formula  space group  case  functional  remark  result
orthorhombic PdPt<sub>4</sub>Au<sub>2</sub>  Cmmm  Mössbauer hyperfine parameters of 197Au  DFT (r2SCAN)  -  QS(Au) 0.28 mm/s; V<sub>zz</sub>(Au) 2.60 ×10²¹ V/m²; EFG asymmetry (Au) 0.42
Bi7Ta3O18  P1  W on Ta's site, site 1a at 0.83 0.65 0.79, in the growth that favours it most  r²SCAN with HSE06 band edges  -  formation energy E<sub>f</sub> of the defect with charge +1 for a Fermi level at the top of the valence band -1.85 eV; formation energy E<sub>f</sub> of the defect with charge 0 for a Fermi level at the top of the valence band 0.96 eV; formation energy E<sub>f</sub> of the defect with charge -1 for a Fermi level at the top of the valence band 4.26 eV
triclinic GaS<sub>2</sub>  P-1  -  r²SCAN+rVV10  -  √⟨u²⟩ per Cartesian component for Ga at 0 K 0.047 angstrom; √⟨u²⟩ per Cartesian component for S at 0 K 0.056 angstrom
orthorhombic Y<sub>3</sub>CuZn  Cmcm  -  DFT (r2SCAN)  -  number of electrons per f.u. not assigned to any atom 0.12
tetragonal FeRh<sub>2</sub>Pt  P4/mmm  -  DFT (r2SCAN)  -  EFG asymmetry (Rh) 0.53; V<sub>zz</sub>(Pt) -2.57 ×10²¹ V/m²; EFG asymmetry (Pt) 0.00
BaAl<sub>2</sub>Ge<sub>2</sub>O<sub>8</sub> feldspar  -  Ge-on-Al antisite (GeAl), Wyckoff position 8f (0.08, 0.13, 0.53), at the chemical potential limit most favorable to the defect  r²SCAN with HSE06 band edges  -  defect formation enthalpy with the Fermi energy at midgap -0.48 eV
triclinic C<sub>22</sub>H<sub>36</sub>N<sub>6</sub>NiO<sub>2</sub>S<sub>4</sub>  P-1  -  r²SCAN+rVV10 shifted to the HSE06 gap  -  photovoltaic efficiency limit of a 0.5 μm film from direct optical transitions 12.0 %
Zr3Cu2Al  P4/mmm  -  DFT (r2SCAN)  -  shear modulus 41.0 GPa; E-modulus 110 GPa; A^U 0.90
Ti2Pd3  Cmcm  -  DFT (r2SCAN)  -  lowest-energy plasmon 10.80 eV; hyperbolic window width 0.00 eV
tetragonal CoPd<sub>3</sub>Pt<sub>4</sub>  I4/mmm  -  DFT (r2SCAN)  -  Co-3d N(E<sub>F</sub>) per eV per Co atom 0.69; Pd-4d N(E<sub>F</sub>) per eV per Pd atom 0.74; Pt-5d N(E<sub>F</sub>) per eV per Pt atom 0.89
triclinic C<sub>20</sub>H<sub>20</sub>Cl<sub>2</sub>MnN<sub>4</sub>O<sub>2</sub>  P-1  -  r²SCAN + spin-orbit coupling  -  manganese orbital moment m<sub>orb</sub> for the [0.80 −0.52 1] spin direction 0.003 μB; manganese orbital moment m<sub>orb</sub> for the [−0.68 1 0.59] spin direction 0.003 μB
orthorhombic Ta<sub>4</sub>NbRh  Cmmm  -  DFT (r2SCAN)  -  lowest-energy plasmon 14.91 eV
tetragonal SrTiN<sub>2</sub>  P4/nmm  interstitial Ti (Ti<sub>i</sub>), at the allowed chemical potentials that minimize its formation energy  r²SCAN with HSE06 band edges  further charges may be stable  defect formation enthalpy with the Fermi energy at midgap 0.53 eV
tetragonal PuIrIn<sub>5</sub>  P4/mmm  -  DFT (r2SCAN)  -  V<sub>zz</sub>(Ir) -1.36 ×10²¹ V/m²; EFG asymmetry (Ir) 0.00; magnitude of e²qQ/h at the Ir site 26.8 MHz; Ir NQR frequency ν<sub>NQR</sub> (highest line) 13.4 MHz
trigonal Fe<sub>3</sub>Co<sub>4</sub>Ge<sub>2</sub>  P-3m1  -  DFT (r2SCAN)  -  colour coordinate C* (CIELAB) 5
film of Sc<sub>2</sub>O<sub>3</sub> on 1L-WS<sub>2</sub>  -  -  DFT (r2SCAN)  a learned potential made the glass; this method failed its lab check  gate dielectric density 3.718 g/cc; optical dielectric constant of the insulator 4.258